LDA gives hexagonal BN (P-6m2) an effective mass of electrons of 0.85 m_0.
LDA gives an isolated sheet of monoclinic MnNiCl2Br2 (C2/m) (2 layers thick) a max. atomic spin moment m_s of 4.477 Bohr magnetons.
PBE predicts that the (10-10) surface of trigonal PdCo2 (P-3m1) (4.6 Å slab) has a work function φ of 4.66 eV.
PBEsol gives aluminum substituting for silicon (Al_Si) in tetragonal ThRh2Si2 (I4/mmm) (1 of 10 replaced) a ΔE_sub of 0.68 eV.
PBEsol predicts that aluminum substituting for cobalt (Al_Co) (site 3 of 6) in trigonal Co3Zn2 (P3m1) (x_Al = 16.7%) (remark: doubtful) has a total magnetic moment per cell of 6.124 Bohr magnetons.
PBE predicts that cubic Si5Ge3 (P-43m) has a calculated band-gap energy of 0.53 eV.
revPBE predicts that zinc substituting for aluminum (Zn_Al) (site 2 of 3) in tetragonal Hf8Al3Ge (P422) (1 of 6 replaced) (remark: doubtful: it includes the strain energy of another functional's geometry) has a ΔE_sub of 0.80 eV.
PBE+rVV10L gives a (11-20) thin film of SrMg2CO (about 8 Å thick, orientation given in the ordered crystal's axes, with lead in place of the outermost strontium) an EA of 3.40 eV.
r2SCAN gives orthorhombic HfNbC2 (Pmmn) (remark: doubtful: it includes the strain energy of another functional's geometry) a heat of formation of -0.93 eV/atom.
r2SCAN gives CsTlO (P-1) a one-third of the trace of the high-frequency dielectric tensor of 4.611 and a n_∞ (orientational average) of 2.147.
PBE+D3(BJ) predicts that rhombohedral In2AlGaO6 (R3) has a V/N of 11.1 Å3/atom.
PBEsol predicts that the (001) surface of rutile-type ZrO2 (P42/mnm) (4.8 Å film) has an IP of 4.69 eV.
PBE gives a neutral silicon vacancy defect (Vac_Si) in tetragonal GeSi2N4 (I-42d) (periodic cell with 28 atoms) a total magnetic moment per cell of 4 Bohr magnetons and a max. atomic spin moment m_s of 0.470 Bohr magnetons.
PBE gives Ga2AlP2Sb (I-4m2) a calculated E_g^dir of 0.447 eV.
r2SCAN predicts that Na substituting for Ag in silver subfluoride (Ag2F) (P-3m1) (12.5% Na) (remark: doubtful: the k-mesh, or the interpolation on it, may be too coarse) has an electronic DOS in a window of about ±0.4 eV centered on the Fermi energy of 0.104 states/eV per atom.
PBE+D3 gives an isolated sheet of monoclinic Bi4SeTe5 (P2/m) (number of layers: 1) an IP of 5.24 eV.
HSE06@PBE gives an isolated sheet of rhombohedral Bi2SSeTe (R3m) (3 layers thick) (remark: doubtful) an EA of 5.42 eV.
PBE gives the (001) surface of monoclinic Pd2SiGe (P21) (10.7 Å slab) an electronic DOS in a window of about ±0.2 eV centered on the Fermi energy of 0.291 states/eV per atom.
PBE predicts that the (11-20) surface of rhombohedral Al2PAs (R3m) (5.9 Å slab) has a calculated band-gap energy of 0.31 eV.
HSE06@PBE gives neutral aluminum on the indium site (Al_In) in trigonal InAl5N6 (P3m1) (periodic cell with 48 atoms) a calculated largest E_g near the Fermi energy of 3.307 eV and a calculated electronic gap between occupied and empty levels of 3.307 eV.
PBE predicts that a neutral titanium vacancy defect (Vac_Ti) (site 2 of 3) in monoclinic ZrTi3Si4 (Pm) (periodic cell with 32 atoms) has an electronic DOS in a window of about ±0.4 eV centered on the Fermi energy of 0.489 states/eV per atom.
PBE predicts that the (110) surface of monoclinic K2MgMnF6 (C2/m) (9.3 Å slab) has an average nearest-neighbor distance ⟨d_NN⟩ of 2.118 Å, a distance between the top and bottom atomic planes of the slab of 8.944 Å and a minimum distance between any two atoms of 1.911 Å.
LDA predicts that a sheet of BiVC2 (P63mc) (1 layer) (remark: doubtful) has an EA of 5.59 eV.
PET-OMat-S (machine-learned potential) gives monoclinic YAlSc4N6 (Cm) a Voigt–Reuss–Hill shear modulus of 123.3 GPa, a VRH Young's modulus of 302.4 GPa, a max. Γ phonon freq. (computed cell) of 654.8 1/cm, an YSc2N3–AlSc2N3 mixing energy (C2/m endmembers as reference) of 11.40 meV per atom, a Poisson's ratio (Voigt–Reuss–Hill average) of 0.227 and a polycrystalline longitudinal elastic wave velocity v_l of 8.770 km s⁻¹.
r2SCAN predicts that Zn3As2P4 (P-43m) has a heat of formation of 0.09 eV/atom.
HSE06@PBE gives molybdenite (MoS2) (P63/mmc) a calculated largest E_g near the Fermi energy of 1.304 eV and a calculated electronic gap between occupied and empty levels of 1.304 eV.
PBEsol gives the (001) surface of monoclinic GaAlO3 (22.4 Å slab) (remark: doubtful: it includes the strain energy of another functional's geometry) a surface energy of 2.19 J m⁻².
MACE-MPA-0 (machine-learned potential) gives trigonal PtPdNi2Si2 (P3m1) a lowest ω_opt(Γ) (< 0 if imaginary) of 97.74 1/cm.
GFN1-xTB (tight binding) predicts that carbon substituting for nitrogen (C_N) (site 1 of 8) in monoclinic GeSi5N8 (Pm) (x_C = 12.5%) has a calculated largest E_g near the Fermi energy of 3.597 eV and a calculated electronic gap between occupied and empty levels of 0.000 eV.
HSE03 predicts that the (11-20) surface of rhombohedral AlBN2 (R3m) (4.3 Å slab) has an EA of 3.51 eV.
PBE+D3(BJ) predicts that In substituting for Cu in CaCuO2 (P4/mmm) (1 in 8) has an electronic DOS in a window of about ±0.4 eV centered on the Fermi energy of 0.152 states/eV per atom.
PBE predicts that hafnium substituting for lanthanum (Hf_La) in tetragonal LaLiOS (P4/nmm) (x_Hf = 12.5%) (remark: doubtful) has a max. atomic spin moment m_s of 0.384 Bohr magnetons.